Calculated properties

reaction TiI* + H* → Ti* + HI* on Al-terminated γ-TiAl(110) / optB88-vdW//rev-vdW-DF2 (remark: this method puts whole depositions too far uphill) / energy of reaction with all species adsorbed separately: 2.59 eV
amorphous SiO2 with 4.1 OH per 100 Å² of surface, reaction Ru(tmm)(CO)3 → Ru(tmm)(CO)2* + CO (Ru(tmm)(CO)3 = tricarbonyl(trimethylenemethane)ruthenium) at a full inhibitor layer of trimethoxy(propyl)silane (bound by Si(nPr)(OMe)3 + H* → SiC5H13O2* + CH4O; 2.8 per nm²), less one molecule per cell,, cell footprint 1.45 nm² / r2SCAN+rVV10 (remark: not checked against measurements; one patch of a glass that a learned potential made; the separated products may be too high; the slab has a lower form) / reaction energy from the separated reactants to the separated products: 0.73 eV